Simulation summary

When Pt2RhSn in P4/mmm is calculated with r2SCAN meta-GGA, the D(EF) is 0.65 per eV per atom.

When Al8Ba3Sr in R3m, No. 160 is calculated with r2SCAN meta-GGA, the D(EF) is 0.49 per eV per atom.

When Ba10Cu5O17 in P-1, No. 2 is calculated with r2SCAN meta-GGA, the D(EF) is 0.26 per eV per atom.

We ran r2SCAN meta-GGA on Ir4Si2Sr in P4_2/mnm, No. 136 and found that its D(EF) is 0.41 per eV per atom.

When Cu2GeSiSr in I4mm, No. 107 is calculated with r2SCAN meta-GGA, the D(EF) is 0.31 per eV per atom.

When NiPtGa6 in C2/m is calculated with r2SCAN meta-GGA, the D(EF) is 0.35 per eV per atom.

We ran r2SCAN meta-GGA on Ga9Rh3Zr2 in Cmcm, No. 63 and found that its D(EF) is 0.18 per eV per atom.

When AgMnNNi2 in P4/mmm, No. 123 is calculated with r2SCAN meta-GGA, the D(EF) is 0.33 per eV per atom.